At the transition-state theory on r2SCAN+rVV10 with PBEsol's prefactor level, an iridium adatom on rhodium (110) (remark: this method missed its lab check on barriers; functionals disagree on its spin; the slab's magnetism may be an artefact) shows a k_hop per path along the easiest direction (T = 25 °C) of 0.12 s⁻¹, a k_hop per path along the easiest direction (T = 100 °C) of 49 s⁻¹, a k_hop per path along the easiest direction (T = 250 °C) of 48000 s⁻¹ and a k_hop per path along the easiest direction (T = 400 °C) of 2.2e+06 s⁻¹. At the transition-state theory on PBEsol with r2SCAN+rVV10's prefactor level, an individual Al adatom on monolayer graphene (remark: the same calculation in r2SCAN+rVV10 missed its lab check on barriers) shows a k_hop per path along the easiest direction (T = 25 °C) of 1e+10 s⁻¹, a k_hop per path along the easiest direction (T = 100 °C) of 3e+10 s⁻¹ and a k_hop per path along the easiest direction (T = 250 °C) of 1e+11 s⁻¹. According to transition-state theory on r2SCAN+rVV10, an isolated Cu adatom on 2 ML of pseudomorphic Au on Ru(0001) (remark: not checked against measurements; the added element's arrangement is assumed; only a scale, as the barrier is under 3 kT) has a k_hop per path along the easiest direction (T = 100 °C) of 1.7e+11 s⁻¹, a k_hop per path along the easiest direction (T = 250 °C) of 3.7e+11 s⁻¹ and a k_hop per path along the easiest direction (T = 400 °C) of 5.8e+11 s⁻¹. According to transition-state theory on PBEsol, a single Co adatom on the Cu_0.75Mn_0.25 top layer of Cu(100) (remark: not checked against measurements; a lower route may have been missed; the added element's arrangement is assumed) has a k_hop per path along the easiest direction (T = 25 °C) of 0.029 s⁻¹, a k_hop per path along the easiest direction (T = 100 °C) of 21 s⁻¹, a k_hop per path along the easiest direction (T = 250 °C) of 37000 s⁻¹ and a k_hop per path along the easiest direction (T = 400 °C) of 2.3e+06 s⁻¹. According to transition-state theory on r2SCAN+rVV10, a tin adatom on molybdenum (110) (remark: this method missed its lab check on barriers) has a k_hop per path along the easiest direction (T = 25 °C) of 48000 s⁻¹, a k_hop per path along the easiest direction (T = 100 °C) of 1.6e+06 s⁻¹, a k_hop per path along the easiest direction (T = 250 °C) of 9.1e+07 s⁻¹ and a k_hop per path along the easiest direction (T = 400 °C) of 8.5e+08 s⁻¹. At the transition-state theory on PBEsol level, a single Pt adatom on a pseudomorphic two-layer Ru film on Pt(111) (remark: not checked against measurements; the added element's arrangement is assumed; the prefactor is assumed, and may be tenfold off) shows a k_hop per path along the easiest direction (T = 25 °C) of 71000 s⁻¹, a k_hop per path along the easiest direction (T = 100 °C) of 3.5e+06 s⁻¹, a k_hop per path along the easiest direction (T = 250 °C) of 3.2e+08 s⁻¹ and a k_hop per path along the easiest direction (T = 400 °C) of 4.2e+09 s⁻¹. At the transition-state theory on PBEsol with r2SCAN+rVV10's prefactor level, a platinum adatom on iridium (111) (remark: the same calculation in r2SCAN+rVV10 missed its lab check on barriers) shows a k_hop per path along the easiest direction (T = 25 °C) of 4.5e+07 s⁻¹, a k_hop per path along the easiest direction (T = 100 °C) of 3.7e+08 s⁻¹, a k_hop per path along the easiest direction (T = 250 °C) of 4.1e+09 s⁻¹ and a k_hop per path along the easiest direction (T = 400 °C) of 1.6e+10 s⁻¹. At the transition-state theory on PBEsol with r2SCAN+rVV10's prefactor level, an isolated Cu adatom on 2 ML of pseudomorphic Mo on W(110) (remark: not checked against measurements; the added element's arrangement is assumed) shows a k_hop per path along the easiest direction (T = 25 °C) of 3.9e+07 s⁻¹, a k_hop per path along the easiest direction (T = 100 °C) of 3e+08 s⁻¹, a k_hop per path along the easiest direction (T = 250 °C) of 3e+09 s⁻¹ and a k_hop per path along the easiest direction (T = 400 °C) of 1.1e+10 s⁻¹. According to transition-state theory on r2SCAN+rVV10 with RPBE's prefactor, a manganese adatom on nickel (111) (remark: this method missed its lab check on barriers; only a scale, as the barrier is under 3 kT) has a k_hop per path along the easiest direction (T = 25 °C) of 9.5e+10 s⁻¹, a k_hop per path along the easiest direction (T = 100 °C) of 1.7e+11 s⁻¹, a k_hop per path along the easiest direction (T = 250 °C) of 3.3e+11 s⁻¹ and a k_hop per path along the easiest direction (T = 400 °C) of 4.8e+11 s⁻¹. At the transition-state theory on RPBE level, a single Mo adatom on the Co_0.75Ag_0.25 top layer of Co(0001) (remark: not checked against measurements; functionals disagree on its spin; the added element's arrangement is assumed) shows a k_hop per path along the easiest direction (T = 25 °C) of 1.5e-08 s⁻¹, a k_hop per path along the easiest direction (T = 100 °C) of 0.00021 s⁻¹, a k_hop per path along the easiest direction (T = 250 °C) of 11 s⁻¹ and a k_hop per path along the easiest direction (T = 400 °C) of 4700 s⁻¹. According to transition-state theory on rev-vdW-DF2 with r2SCAN+rVV10's prefactor, an isolated Cu adatom on Cl-terminated Si(100)-(2×1) (one Cl per dimer atom) (remark: the same calculation in r2SCAN+rVV10 missed its lab check on barriers; the adatom is metastable, as it's lower once it enters or rearranges the surface) has a k_hop per path along the easiest direction (T = 25 °C) of 4.1e+09 s⁻¹, a k_hop per path along the easiest direction (T = 100 °C) of 1.7e+10 s⁻¹, a k_hop per path along the easiest direction (T = 250 °C) of 8.7e+10 s⁻¹ and a k_hop per path along the easiest direction (T = 400 °C) of 2.2e+11 s⁻¹. According to transition-state theory on PBEsol with r2SCAN+rVV10's prefactor, a single Ru adatom on Ta(110) with Ru in a quarter of its top layer (remark: not checked against measurements; the added element's arrangement is assumed) has a k_hop per path along the easiest direction (T = 25 °C) of 0.024 s⁻¹, a k_hop per path along the easiest direction (T = 100 °C) of 15 s⁻¹, a k_hop per path along the easiest direction (T = 250 °C) of 22000 s⁻¹ and a k_hop per path along the easiest direction (T = 400 °C) of 1.3e+06 s⁻¹. At the transition-state theory on r2SCAN+rVV10 level, an individual Nb adatom on the (110) face of niobium (remark: this method missed its lab check on barriers; functionals disagree on its spin) shows a k_hop per path along the easiest direction (T = 25 °C) of 1.8e+07 s⁻¹, a k_hop per path along the easiest direction (T = 100 °C) of 1.8e+08 s⁻¹, a k_hop per path along the easiest direction (T = 250 °C) of 2.5e+09 s⁻¹ and a k_hop per path along the easiest direction (T = 400 °C) of 1.1e+10 s⁻¹. According to transition-state theory on rev-vdW-DF2 with r2SCAN+rVV10's prefactor, a single Pt_ad on clean NiSi(010) (standard Pnma setting, b shorter than a and c) (remark: the same calculation in r2SCAN+rVV10 missed its lab check on barriers; probably depends on the cell's size; the thin slab distorts; the surface is metastable, as it has a lower form) has a k_hop per path along the easiest direction (T = 25 °C) of 34 s⁻¹, a k_hop per path along the easiest direction (T = 100 °C) of 5400 s⁻¹, a k_hop per path along the easiest direction (T = 250 °C) of 1.7e+06 s⁻¹ and a k_hop per path along the easiest direction (T = 400 °C) of 4.2e+07 s⁻¹. According to transition-state theory on r2SCAN+rVV10, a single Au adatom on bare TiN(100) (remark: this method missed its lab check on barriers; the program warned about an electronic state; only a scale, as the barrier is under 3 kT) has a k_hop per path along the easiest direction (T = 25 °C) of 7.9e+10 s⁻¹, a k_hop per path along the easiest direction (T = 100 °C) of 1.1e+11 s⁻¹, a k_hop per path along the easiest direction (T = 250 °C) of 1.7e+11 s⁻¹ and a k_hop per path along the easiest direction (T = 400 °C) of 2.1e+11 s⁻¹.